DFT results

Formula & Case & Theory & Remark & Result \\
\hline
gas-phase dissociative electron attachment e⁻ + NHEt → NEt + H⁻ & parent molecule: ethylaminyl radical & r2SCAN-D4//ωB97X-D3(BJ) & not checked against measurements & thermochemical threshold E$_{th}$(0 K) 2.89 eV \\
pair of neutral B and I atoms in vacuum & zero of energy at infinitely separated atoms, lowest electronic state obtained & scalar-relativistic LDA & not checked against measurements & interaction energy at a separation of 0.5 Å 595.1 eV; interaction energy at a separation of 0.6 Å 346.0 eV; interaction energy at a separation of 0.7 Å 209.1 eV; interaction energy at a separation of 0.8 Å 132.4 eV; interaction energy at a separation of 0.9 Å 86.85 eV; interaction energy at a separation of 1 Å 57.32 eV \\
elementary step RhF* → Rh* + F* on Rh(111) in the presence of 23.8 preadsorbed B* per nm² & supercell area of 1.01 nm² & RPBE//rev-vdW-DF2 & the surface itself rearranges; the layer rearranges into a lower form than its reference; an adsorbed state may be short-lived; the layer has a lower arrangement that the search missed; the saddle has no imaginary mode on a rigid slab; counts from the reactant's rearranged layer & reverse activation barrier from the separately adsorbed products 1.74 eV \\
adlayer of IrCp on Si-terminated IrSi(011) (axes b < a < c) & supercell area of 1.57 nm² & r2SCAN+rVV10//rev-vdW-DF2 & not checked against measurements & average formation energy per adsorbate at a coverage of 4.4 nm⁻², relative to bulk Ir and gas-phase CH$_4$ and H$_2$ 6.17 eV \\
(Ca, Si) co-doped layered hexagonal AlN with 25% Ca and 25% Si on the cation sites, layers held flat & zero external stress, random alloy modelled by one Al$_{24}$Ca$_{12}$Si$_{12}$N$_{48}$ SQS & r²SCAN & not checked against measurements & energy relative to the wurtzite phase 324.3 meV per formula unit \\
α-cristobalite SiO2(101) with 4.9 single silanols per nm² & reaction O-H* + AlEt3 → O-AlEt2* + C2H6 (first ligand exchange), 1.63 nm² cell & HSE06-D3(BJ)//r2SCAN+rVV10 & not checked against measurements & adsorption energy before reaction, E(adsorbed) − E(separated) -1.36 eV; energy change on going from the separated reactants to the separated products -2.13 eV; reaction energy from separated reactants to separated products, best site found -2.80 eV; reaction energy ΔE, separated reactants → adsorbed products (before desorption) -2.52 eV; E$_{des}$ (product) 0.38 eV \\
OH_S in free-standing monolayer 1T-SnS$_2$ & - & HSE & depends on the cell's size; not checked against measurements & formation energy when neutral (from O2 gas, H2 gas and α-S) -1.27 eV \\
one titanium atom on an unsupported GaSe monolayer with one selenium vacancy on the upper side & - & r2SCAN+rVV10 & not checked against measurements; may not be converged; leaving the opening costs more; a lower state that displaces an atom of the sheet isn't counted & activation energy for penetration of the sheet from its lowest-energy site 2.08 eV \\